First-principles data

| Crystal | Symmetry | System | Method | Spectral width of the emission at T = 300 K (e⁻ capture, initial q = -1) [eV] |
|---|---|---|---|---|
| P$_4$Pr$_3$Rb$_3$S$_{16}$ | P-1, triclinic | rubidium on the praseodymium site (RbPr), site 2i at 0.26 0.72 0.26 | r²SCAN+rVV10 with HSE06 band edges | 0.49 |